DFT results

According to ωB97M-V//ωB97X-D3(BJ), the gas-phase dissociative electron attachment e⁻ + HfCl2(NMe2)2 → HfCl2(NMe2)⁻ + NMe2 (remark: not checked against measurements) has a reaction threshold energy from thermochemistry at 0 K of 3.30 eV.
According to ωB97M-V//ωB97X-D3(BJ), electron-impact ion-pair formation from gas-phase AsO2Br giving AsO2⁺ and Br⁻ (remark: not checked against measurements) has a reaction threshold energy from thermochemistry at 0 K of 9.23 eV.